Simulation summary

PET-OMat-S (machine-learned potential) gives BiRu4P [P4mm] a c44 of 32.05 GPa, a ν_H of 0.385, an aggregate compressional wave velocity V_P of 4.236 km/s, a polycrystalline transverse sound velocity of 1.831 km/s and an elastic Debye temperature θ_D of 242.7 K.

PET-MAD-S 1.6 (machine-learned potential) gives AlGaIn4Sb6 [P3m1] a c44 of 17.82 GPa, a ν_H of 0.285, a calculated Vickers hardness (empirical relation) of 3.400 GPa, an aggregate compressional wave velocity V_P of 3.729 km/s, a polycrystalline transverse sound velocity of 2.043 km/s and an elastic Debye temperature θ_D of 211.4 K.

SevenNet-l3i5 (machine-learned potential) gives Sc2YN3 [P-3m1] a c44 of 119.8 GPa, a ν_H of 0.218, an aggregate compressional wave velocity V_P of 8.341 km/s, a polycrystalline transverse sound velocity of 5.008 km/s and an elastic Debye temperature θ_D of 708.5 K.

PET-OMat-S (machine-learned potential) predicts that PtAg2Cu3 [P4mm] has a c44 of 64.85 GPa.

PET-OMat-S (machine-learned potential) gives Sr2CoVO6 [P4/mmm] a c44 of 91.60 GPa, a ν_H of 0.239, an aggregate compressional wave velocity V_P of 6.522 km/s, a polycrystalline transverse sound velocity of 3.822 km/s and an elastic Debye temperature θ_D of 553.6 K.

r²SCAN predicts that Sn3S2Se [P-3m1] has a c44 of 48.25 GPa, a ν_H of 0.262, an aggregate compressional wave velocity V_P of 4.251 km/s, a polycrystalline transverse sound velocity of 2.414 km/s and an elastic Debye temperature θ_D of 271.8 K.

MACE-MPA-0 (machine-learned potential) gives Pb3S2Se [P-3m1] a c44 of 34.29 GPa, a ν_H of 0.287, an aggregate compressional wave velocity V_P of 3.243 km/s, a polycrystalline transverse sound velocity of 1.771 km/s and an elastic Debye temperature θ_D of 193.1 K.

GGA-PBEsol gives NaCl-type BiLa a c44 of 16.13 GPa, a ν_H of 0.271, an aggregate compressional wave velocity V_P of 3.348 km/s, a polycrystalline transverse sound velocity of 1.875 km/s and an elastic Debye temperature θ_D of 188.2 K. Experiment gives it a Debye temperature of 179 K (NaCl type, calorimetric, extrapolated to 0 K).

SevenNet-l3i5 (machine-learned potential) predicts that Zr2Hf3B4N [R3m] has a c44 of 139.4 GPa, a ν_H of 0.294, an aggregate compressional wave velocity V_P of 5.849 km/s, a polycrystalline transverse sound velocity of 3.160 km/s and an elastic Debye temperature θ_D of 437.3 K.

PET-OMat-S (machine-learned potential) gives Al5B2N7 [R3m] a c44 of 106.1 GPa, a ν_H of 0.296, a calculated Vickers hardness (empirical relation) of 15.18 GPa, an aggregate compressional wave velocity V_P of 10.38 km/s, a polycrystalline transverse sound velocity of 5.580 km/s and an elastic Debye temperature θ_D of 880.4 K.

PET-MAD-S 1.6 (machine-learned potential) predicts that Zr2Ge2PBr [P4mm] has a c44 of 68.38 GPa, a ν_H of 0.241, an aggregate compressional wave velocity V_P of 5.402 km/s, a polycrystalline transverse sound velocity of 3.154 km/s and an elastic Debye temperature θ_D of 390.3 K.

r²SCAN predicts that B1 LaTe has a c44 of 9.72 GPa and a ν_H of 0.326.

MACE-MPA-0 (machine-learned potential) gives wurtzite SiGe a c44 of 41.86 GPa, a ν_H of 0.249, a calculated Vickers hardness (empirical relation) of 7.011 GPa, an aggregate compressional wave velocity V_P of 6.032 km/s, a polycrystalline transverse sound velocity of 3.485 km/s and an elastic Debye temperature θ_D of 411.9 K.

LDA gives S [P3121] (remark: doubtful: it relaxed to a cell whose proportions differ from the given one's by over 8%) a c44 of 39.28 GPa and a ν_H of 0.282. Measurements on S (amorphous, glassy) find a Poisson's ratio of 0.379 (273 K).

SevenNet-l3i5 (machine-learned potential) gives CoFePd3Ni3 [P-4m2] a c44 of 86.23 GPa, a ν_H of 0.305, an aggregate compressional wave velocity V_P of 4.559 km/s, a polycrystalline transverse sound velocity of 2.413 km/s and an elastic Debye temperature θ_D of 343.0 K.

MACE-MPA-0 (machine-learned potential) predicts that CsSc2P2 [I4/mmm] (remark: doubtful: it relaxed to a cell whose proportions differ from the given one's by over 8%) has a c44 of 8.25 GPa, a ν_H of 0.303, an aggregate compressional wave velocity V_P of 3.801 km/s, a polycrystalline transverse sound velocity of 2.020 km/s and an elastic Debye temperature θ_D of 217.0 K.